First-principles data

Within r2SCAN ΔSCF on r2SCAN+rVV10 geometries, a Si atom (in a molecule with no bond to the surface; bonded to 3 O and C) of intact adsorbed (3-aminopropyl)triethoxysilane on OH-terminated amorphous SiO2 (4.1 OH nm⁻²) (adsorbate coverage of 0.69 per nm²) (remark: not checked against measurements; one small patch, and a learned potential made the glass; the surface is metastable, as it has a lower form) is found to have a core-level Si 2p3/2 binding-energy shift (relative to Si bonded to 3 O and C in gaseous APTES) of 0.77 eV, an initial-state part of the Si 2p3/2 shift (relative to Si bonded to 3 O and C in gaseous APTES) of 1.33 eV and a final-state (screening) part of the Si 2p3/2 shift (relative to Si bonded to 3 O and C in gaseous APTES) of -0.56 eV.

A Si atom (bonded to 2 N and 2 C) of intact adsorbed SiMe2(NMe2)2 on OH-terminated amorphous Al2O3 (7.2 OH nm⁻²) (adsorbate coverage of 0.90 per nm²) was studied in PBEsol ΔSCF on r2SCAN+rVV10 geometries (remark: not checked against measurements; one small patch, and a learned potential made the glass; the surface is metastable, as it has a lower form), where its core-level Si 2p3/2 binding-energy shift (relative to Si bonded to 2 N and 2 C in gaseous SiMe2(NMe2)2) equals 0.92 eV.

A Si atom (bonded to F and 3 C) of intact adsorbed SiMe3F on Ru(0001), with a quarter layer of O in hcp hollows (2×2) (coverage 0.99 per nm²) was studied in PBEsol ΔSCF on r2SCAN+rVV10 geometries (remark: not checked against measurements; the hole is probably overscreened in this small cell), where its core-level Si 2p3/2 binding-energy shift (relative to Si bonded to F and 3 C in gaseous SiMe3F, after adding the adsorbate-free surface's work function) equals -0.27 eV.